Calculated properties

Compound	Space group	Case	Functional	Vacuum work function [eV]
A15 Nb3Ir (211)	-	-	DFT (r2SCAN)	4.00
Rh2ZrSi	Pnma	(111) surface	DFT (r2SCAN)	4.19
rhombohedral Sm2Cr2Fe15 (10-11)	No. 166	-	DFT (r2SCAN)	3.65
rhombohedral Ni3C (10-14)	No. 167	no spin	DFT (r2SCAN)	4.72
rhombohedral V5Ga2C3 (01-12)	No. 166	-	DFT (r2SCAN)	4.27
SmCuIn2	Cmcm	(021) surface	DFT (r2SCAN)	3.50
hexagonal Mg3Ag (10-10)	No. 194	-	DFT (r2SCAN)	3.77
tetragonal LaInO (100)	No. 129	-	DFT (r2SCAN)	2.35
L10 PdAu	P4/mmm	(101) surface	DFT (r2SCAN)	5.32
Gd3InN	Pm-3m	(110) surface	DFT (r2SCAN)	2.62
L12 TiZn3 (110)	-	-	DFT (r2SCAN)	4.10
cubic MoCr2 (311)	No. 227	no spin	r2SCAN+rVV10	4.65
ZrZn	Pm-3m	(221) surface	r2SCAN+rVV10	3.75
orthorhombic SrCoGa4 (012)	No. 51	no spin	DFT (r2SCAN)	3.79
cubic Ti6AuIn (210)	No. 200	-	DFT (PBEsol)	4.01
tetragonal Sr2RuN2 (001)	No. 139	-	DFT (r2SCAN)	1.55